Calculated properties

isolated Mo adatom on one Co layer pseudomorphic with Ru(0001)
functional: DFT (PBEsol)
remark: the same calculation in r2SCAN+rVV10 missed its lab check on metal adatoms; the adatom is metastable, as it's lower once it enters or rearranges the surface; it's partly embedded in the top layer; the added element's arrangement is assumed
adsorption energy from the free atom (negative if bound): -6.004 eV

isolated Cu adatom on Cu(111) with in-surface Mn at a concentration of 1/4 ML
functional: DFT (PBEsol)
remark: the same calculation in r2SCAN+rVV10 missed its lab check on metal adatoms; the added element's arrangement is assumed
adsorption energy from the free atom (negative if bound): -3.262 eV

isolated Cu adatom on one W layer pseudomorphic with Mo(110)
functional: RPBE
remark: the same calculation in r2SCAN+rVV10 missed its lab check on metal adatoms; the added element's arrangement is assumed
adsorption energy from the free atom (negative if bound): -3.120 eV

one copper adatom on a 1×1 commensurate niobium overlayer two atomic layers thick on Ta(110)
functional: DFT (PBEsol)
remark: the same calculation in r2SCAN+rVV10 missed its lab check on metal adatoms; the added element's arrangement is assumed
adsorption energy from the free atom (negative if bound): -3.734 eV

one Ru atom adsorbed on (2×1)-O/W(110) with 1/2 ML O at 3-fold hollow sites
functional: rev-vdW-DF2
remark: the same calculation in r2SCAN+rVV10 missed its lab check on metal adatoms; the adatom is metastable, as it's lower once it enters or rearranges the surface
adsorption energy from the free atom (negative if bound): -5.481 eV

Mo monomer on Co(0001) with a quarter of the first-layer atoms replaced by In
functional: RPBE
remark: the same calculation in r2SCAN+rVV10 missed its lab check on metal adatoms; the adatom is metastable, as it's lower once it enters or rearranges the surface; the added element's arrangement is assumed
adsorption energy from the free atom (negative if bound): -3.372 eV

a single W adatom on Rh(111)
functional: RPBE
remark: the same calculation in r2SCAN+rVV10 missed its lab check on metal adatoms
adsorption energy from the free atom (negative if bound): -5.911 eV

isolated Cu adatom on one Ru layer pseudomorphic with Ir(111)
functional: RPBE
remark: the same calculation in r2SCAN+rVV10 missed its lab check on metal adatoms; the added element's arrangement is assumed
adsorption energy from the free atom (negative if bound): -2.888 eV

Ta adatom on Ni(111)
functional: RPBE
remark: the same calculation in r2SCAN+rVV10 missed its lab check on metal adatoms
adsorption energy from the free atom (negative if bound): -5.912 eV